Compound  Space group  Case  Method  Result
tetragonal TiRuRh₂  P4/mmm, no. 123  cell parameters taken from TiRuNi₂  DFT-PBEsol  ρ0λ within the basal plane 5.132 10⁻¹⁶ Ω m²; out-of-plane (c-axis) ρλ product 4.775 10⁻¹⁶ Ω m²
tetragonal NbTiGe  I4/mmm, no. 139  -  DFT-PBEsol  ρ0λ within the basal plane 10.73 10⁻¹⁶ Ω m²; out-of-plane (c-axis) ρλ product 31.77 10⁻¹⁶ Ω m²; ν_VRH 0.297; longitudinal wave speed cL in a polycrystal 6.104 km/s; transverse sound velocity vt of the polycrystalline aggregate 3.282 km/s; Debye temperature from elastic wave velocities 433.0 K
tetragonal V₂W  I4/mmm, no. 139  -  DFT-r2SCAN  ρ0λ within the basal plane 4.608 10⁻¹⁶ Ω m²; out-of-plane (c-axis) ρλ product 6.595 10⁻¹⁶ Ω m²
rhombohedral La₂SbSe  R3̄m, no. 166  cell parameters taken from La₂AsSe  DFT-PBEsol  ρ0λ within the basal plane 21.38 10⁻¹⁶ Ω m²; out-of-plane (c-axis) ρλ product 17.96 10⁻¹⁶ Ω m²
HfLiNi  I4mm  -  r2SCAN+rVV10  ρ0λ within the basal plane 14.73 10⁻¹⁶ Ω m²; out-of-plane (c-axis) ρλ product 19.29 10⁻¹⁶ Ω m²
rhombohedral RhPt  R3̄m, no. 166  -  rVV10  ρ0λ within the basal plane 3.695 10⁻¹⁶ Ω m²; out-of-plane (c-axis) ρλ product 3.637 10⁻¹⁶ Ω m²
tetragonal SrCaCu₂Si₂  P4mm, no. 99  -  DFT-PBEsol  ρ0λ within the basal plane 11.37 10⁻¹⁶ Ω m²; out-of-plane (c-axis) ρλ product 68.15 10⁻¹⁶ Ω m²; ν_VRH 0.247; longitudinal wave speed cL in a polycrystal 4.845 km/s; transverse sound velocity vt of the polycrystalline aggregate 2.810 km/s; Debye temperature from elastic wave velocities 342.4 K
rhombohedral LaPd₂Al  R3̄m, no. 166  -  DFT-r2SCAN  ρ0λ within the basal plane 10.45 10⁻¹⁶ Ω m²; out-of-plane (c-axis) ρλ product 18.65 10⁻¹⁶ Ω m²
tetragonal MgMo₂Au₃  P4/mmm, no. 123  -  DFT-PBEsol  ρ0λ within the basal plane 6.738 10⁻¹⁶ Ω m²; out-of-plane (c-axis) ρλ product 30.03 10⁻¹⁶ Ω m²; ν_VRH 0.342; longitudinal wave speed cL in a polycrystal 4.380 km/s; transverse sound velocity vt of the polycrystalline aggregate 2.144 km/s; Debye temperature from elastic wave velocities 284.0 K
tetragonal HfIr₂In  I4/mmm, no. 139  -  DFT-r2SCAN  ρ0λ within the basal plane 73.31 10⁻¹⁶ Ω m²; out-of-plane (c-axis) ρλ product 6.245 10⁻¹⁶ Ω m²
tetragonal Ag₂CuSi  P4/mmm, no. 123  -  DFT-r2SCAN  ρ0λ within the basal plane 8.243 10⁻¹⁶ Ω m²; out-of-plane (c-axis) ρλ product 11.00 10⁻¹⁶ Ω m²
LaPt2Sn  R-3m  on the lattice of LaPt2Ga  DFT-r2SCAN  ρ0λ within the basal plane 8.983 10⁻¹⁶ Ω m²; out-of-plane (c-axis) ρλ product 18.84 10⁻¹⁶ Ω m²